Calculated properties

Mg4Au3As (R-3m) / r2SCAN meta-GGA / 5d-projected electron count per Au site in the occupied bands 9.8 / Au 5d-band center vs. E<sub>F</sub> (occupied states) -5.09 eV / 4s-projected electron count per As site in the occupied bands 1.9 / As 4s-band center vs. E<sub>F</sub> (occupied states) -11.28 eV / 4p-projected electron count per As site in the occupied bands 4.6 / As 4p-band center vs. E<sub>F</sub> (occupied states) -3.45 eV
Ga<sub>2</sub>YLa<sub>2</sub> (C2/m, No. 12) / r2SCAN meta-GGA / 5d-projected electron count per La site in the occupied bands 2.1 / La 5d-band center vs. E<sub>F</sub> (occupied states) -1.29 eV / 4f-projected electron count per La site in the occupied bands 0.1 / La 4f-band center vs. E<sub>F</sub> (occupied states) -0.86 eV / 4d-projected electron count per Y site in the occupied bands 1.9 / Y 4d-band center vs. E<sub>F</sub> (occupied states) -1.33 eV
C<sub>8</sub>H<sub>10</sub>Br<sub>2</sub>CdN<sub>6</sub>O<sub>2</sub> (P-1, No. 2) / r2SCAN+rVV10 / 4d-projected electron count per Cd site in the occupied bands 10 / occupied Cd 4d band center relative to the valence band maximum -6.88 eV / 2p-projected electron count per C site in the occupied bands 2.4 / occupied C 2p band center relative to the valence band maximum -5.76 eV / 2p-projected electron count per O site in the occupied bands 4.7 / occupied O 2p band center relative to the valence band maximum -3.04 eV
Cr<sub>2</sub>MoV<sub>8</sub> (C2/m, No. 12) / r2SCAN meta-GGA / 3d-projected electron count per V site in the occupied bands 4.0 / V 3d-band center vs. E<sub>F</sub> (occupied states) -1.45 eV / 4d-projected electron count per Mo site in the occupied bands 5.5 / Mo 4d-band center vs. E<sub>F</sub> (occupied states) -2.23 eV / 3d-projected electron count per Cr site in the occupied bands 5.2 / Cr 3d-band center vs. E<sub>F</sub> (occupied states) -1.72 eV
SrAuGa (P63/mmc) / r2SCAN meta-GGA / 5d-projected electron count per Au site in the occupied bands 9.7 / Au 5d-band center vs. E<sub>F</sub> (occupied states) -4.83 eV / 4s-projected electron count per Ga site in the occupied bands 1.6 / Ga 4s-band center vs. E<sub>F</sub> (occupied states) -6.20 eV / 4p-projected electron count per Ga site in the occupied bands 2.7 / Ga 4p-band center vs. E<sub>F</sub> (occupied states) -2.11 eV
C4H5AgN4S2 (#2) / r2SCAN+rVV10 / 1s-projected electron count per H site in the occupied bands 0.6 / occupied H 1s band center relative to the valence band maximum -6.83 eV / 3p-projected electron count per S site in the occupied bands 4.4 / occupied S 3p band center relative to the valence band maximum -2.67 eV
KCuRe2O8 (P-3) / r2SCAN meta-GGA / 3p-projected electron count per K site in the occupied bands 6.0 / occupied K 3p band center relative to the valence band maximum -13.89 eV / 3d-projected electron count per Cu site in the occupied bands 9.6 / occupied Cu 3d band center relative to the valence band maximum -0.62 eV / 5d-projected electron count per Re site in the occupied bands 3.9 / occupied Re 5d band center relative to the valence band maximum -7.05 eV
BiRhY (F-43m, No. 216) / r2SCAN meta-GGA / 6p-projected electron count per Bi site in the occupied bands 3.5 / Bi 6p-band center vs. E<sub>F</sub> (occupied states) -2.66 eV
In<sub>3</sub>Zr<sub>2</sub>Hf (Cmmm, No. 65) / r2SCAN meta-GGA / 5d-projected electron count per Hf site in the occupied bands 3.0 / Hf 5d-band center vs. E<sub>F</sub> (occupied states) -1.74 eV / 4d-projected electron count per Zr site in the occupied bands 3.2 / Zr 4d-band center vs. E<sub>F</sub> (occupied states) -1.61 eV / 5s-projected electron count per In site in the occupied bands 1.0 / In 5s-band center vs. E<sub>F</sub> (occupied states) -6.24 eV
ludwigite-type Ni<sub>2</sub>GaO<sub>5</sub>B / r2SCAN+U / 2p-projected electron count per B site in the occupied bands 1.0 / occupied B 2p band center relative to the valence band maximum -5.66 eV / 2p-projected electron count per O site in the occupied bands 5.1 / occupied O 2p band center relative to the valence band maximum -3.71 eV
Ca3AgAl3Si2 (P-62m) / r2SCAN meta-GGA / 4d-projected electron count per Ag site in the occupied bands 9.7 / Ag 4d-band center vs. E<sub>F</sub> (occupied states) -5.80 eV / 3p-projected electron count per Al site in the occupied bands 2.5 / Al 3p-band center vs. E<sub>F</sub> (occupied states) -3.21 eV / 3p-projected electron count per Si site in the occupied bands 3.6 / Si 3p-band center vs. E<sub>F</sub> (occupied states) -2.53 eV
HgBHS (R3m, No. 160) / r2SCAN+rVV10 / 3p-projected electron count per S site in the occupied bands 4.1 / occupied S 3p band center relative to the valence band maximum -6.40 eV
CaBaAsI (R3m, No. 160) / r2SCAN+rVV10 / 5p-projected electron count per I site in the occupied bands 5.7 / occupied I 5p band center relative to the valence band maximum -3.51 eV
C<sub>10</sub>H<sub>6</sub>N<sub>2</sub>O<sub>4</sub>Se<sub>2</sub> (P2<sub>1</sub>/c, No. 14) / r2SCAN+rVV10 / 2p-projected electron count per N site in the occupied bands 2.9 / occupied N 2p band center relative to the valence band maximum -5.37 eV / 4p-projected electron count per Se site in the occupied bands 3.7 / occupied Se 4p band center relative to the valence band maximum -3.69 eV
Cs5Sb2Br12 (C2/m) / r2SCAN+rVV10 / 5p-projected electron count per Cs site in the occupied bands 6.0 / Cs 5p-band center vs. E<sub>F</sub> (occupied states) -7.74 eV / 5s-projected electron count per Sb site in the occupied bands 1.8 / Sb 5s-band center vs. E<sub>F</sub> (occupied states) -8.16 eV / 5p-projected electron count per Sb site in the occupied bands 2.2 / 4p-projected electron count per Br site in the occupied bands 5.5
Cu<sub>2</sub>KCl<sub>4</sub> (Fddd, No. 70) / r2SCAN+U+rVV10 / 3p-projected electron count per K site in the occupied bands 6.0 / K 3p-band center vs. E<sub>F</sub> (occupied states) -13.05 eV / 3d-projected electron count per Cu site in the occupied bands 9.6 / Cu 3d-band center vs. E<sub>F</sub> (occupied states) -3.21 eV / 3p-projected electron count per Cl site in the occupied bands 5.6 / Cl 3p-band center vs. E<sub>F</sub> (occupied states) -3.63 eV
Nb<sub>5</sub>Si<sub>2</sub>As (I4/mcm, No. 140) / r2SCAN meta-GGA / 4d-projected electron count per Nb site in the occupied bands 4.4 / Nb 4d-band center vs. E<sub>F</sub> (occupied states) -2.80 eV / 3p-projected electron count per Si site in the occupied bands 2.8 / Si 3p-band center vs. E<sub>F</sub> (occupied states) -4.23 eV / 4s-projected electron count per As site in the occupied bands 1.4 / As 4s-band center vs. E<sub>F</sub> (occupied states) -12.67 eV
Ga<sub>2</sub>InPt<sub>8</sub> (C2/m, No. 12) / r2SCAN meta-GGA / 5d-projected electron count per Pt site in the occupied bands 9.0 / Pt 5d-band center vs. E<sub>F</sub> (occupied states) -3.26 eV / 5s-projected electron count per In site in the occupied bands 1.1 / In 5s-band center vs. E<sub>F</sub> (occupied states) -6.89 eV / 5p-projected electron count per In site in the occupied bands 2.2 / In 5p-band center vs. E<sub>F</sub> (occupied states) -4.41 eV
BiGaPd<sub>4</sub> (Pmna, No. 53) / r2SCAN meta-GGA / 4d-projected electron count per Pd site in the occupied bands 9.4 / Pd 4d-band center vs. E<sub>F</sub> (occupied states) -2.83 eV / 4s-projected electron count per Ga site in the occupied bands 1.2 / Ga 4s-band center vs. E<sub>F</sub> (occupied states) -6.86 eV / 4p-projected electron count per Ga site in the occupied bands 1.9 / Ga 4p-band center vs. E<sub>F</sub> (occupied states) -3.62 eV
NdFe2Si2 (I4/mmm) / r2SCAN meta-GGA / 5d-projected electron count per Nd site in the occupied bands 2.4 / Nd 5d-band center vs. E<sub>F</sub> (occupied states) -2.66 eV / 3d-projected electron count per Fe site in the occupied bands 6.7 / Fe 3d-band center vs. E<sub>F</sub> (occupied states) -2.66 eV / 3p-projected electron count per Si site in the occupied bands 3.1 / Si 3p-band center vs. E<sub>F</sub> (occupied states) -3.12 eV
LaMgAg2Al (I-4m2) / r2SCAN meta-GGA / 3p-projected electron count per Al site in the occupied bands 2.8 / Al 3p-band center vs. E<sub>F</sub> (occupied states) -2.30 eV
MnCu<sub>3</sub>Cs<sub>2</sub>F<sub>12</sub> (R-3m, No. 166) / r2SCAN+U / 2p-projected electron count per F site in the occupied bands 5.7 / occupied F 2p band center relative to the valence band maximum -2.92 eV
InTa<sub>5</sub> (Cmmm, No. 65) / r2SCAN meta-GGA / 5d-projected electron count per Ta site in the occupied bands 4.0 / Ta 5d-band center vs. E<sub>F</sub> (occupied states) -1.85 eV / 5s-projected electron count per In site in the occupied bands 1.0 / In 5s-band center vs. E<sub>F</sub> (occupied states) -6.67 eV / 5p-projected electron count per In site in the occupied bands 2.5 / In 5p-band center vs. E<sub>F</sub> (occupied states) -2.94 eV
Fe<sub>2</sub>Ba<sub>2</sub>Si<sub>2</sub>C (C2/m, No. 12) / r2SCAN meta-GGA / 2p-projected electron count per C site in the occupied bands 3.5 / C 2p-band center vs. E<sub>F</sub> (occupied states) -2.91 eV
Pu<sub>2</sub>MgBa<sub>3</sub>O<sub>9</sub> (P-3m1, No. 164) / r2SCAN+U / 2p-projected electron count per O site in the occupied bands 4.9 / occupied O 2p band center relative to the valence band maximum -2.22 eV
Sn<sub>2</sub>La<sub>6</sub>Te<sub>3</sub>Se (C2/m, No. 12) / r2SCAN+rVV10 / 4p-projected electron count per Se site in the occupied bands 4.5 / Se 4p-band center vs. E<sub>F</sub> (occupied states) -4.21 eV
SbBrO<sub>2</sub>F<sub>6</sub> (P2/c, No. 13) / r2SCAN+rVV10 / 2p-projected electron count per O site in the occupied bands 4.4 / occupied O 2p band center relative to the valence band maximum -1.75 eV / 2p-projected electron count per F site in the occupied bands 5.6 / occupied F 2p band center relative to the valence band maximum -1.75 eV
Cu<sub>3</sub>LaBa<sub>2</sub>O<sub>7</sub> (Pmmm, No. 47) / r2SCAN meta-GGA / 5p-projected electron count per Ba site in the occupied bands 5.9 / Ba 5p-band center vs. E<sub>F</sub> (occupied states) -10.84 eV / 5d-projected electron count per La site in the occupied bands 1.2 / La 5d-band center vs. E<sub>F</sub> (occupied states) -3.25 eV / 4f-projected electron count per La site in the occupied bands 0.3 / La 4f-band center vs. E<sub>F</sub> (occupied states) -2.00 eV
PbRb (I4<sub>1</sub>/acd, No. 142) / r2SCAN meta-GGA / 4p-projected electron count per Rb site in the occupied bands 6.0 / occupied Rb 4p band center relative to the valence band maximum -12.73 eV / 6s-projected electron count per Pb site in the occupied bands 1.7 / occupied Pb 6s band center relative to the valence band maximum -7.75 eV / 6p-projected electron count per Pb site in the occupied bands 2.9 / occupied Pb 6p band center relative to the valence band maximum -1.18 eV
IrSc<sub>2</sub>Ge (P2<sub>1</sub>/m, No. 11) / r2SCAN meta-GGA / 4p-projected electron count per Ge site in the occupied bands 3.3 / Ge 4p-band center vs. E<sub>F</sub> (occupied states) -2.81 eV
Ag<sub>2</sub>RbF<sub>4</sub> (C2/c, No. 15) / r2SCAN meta-GGA / 4p-projected electron count per Rb site in the occupied bands 6.0 / occupied Rb 4p band center relative to the valence band maximum -8.99 eV / 4d-projected electron count per Ag site in the occupied bands 9.6 / occupied Ag 4d band center relative to the valence band maximum -2.49 eV / 2p-projected electron count per F site in the occupied bands 5.7 / occupied F 2p band center relative to the valence band maximum -3.71 eV
AuCsP (Cmce, No. 64) / r2SCAN+rVV10 / 5p-projected electron count per Cs site in the occupied bands 6.0 / occupied Cs 5p band center relative to the valence band maximum -9.43 eV / 5d-projected electron count per Au site in the occupied bands 9.7 / occupied Au 5d band center relative to the valence band maximum -4.20 eV / 3p-projected electron count per P site in the occupied bands 4.0 / occupied P 3p band center relative to the valence band maximum -3.00 eV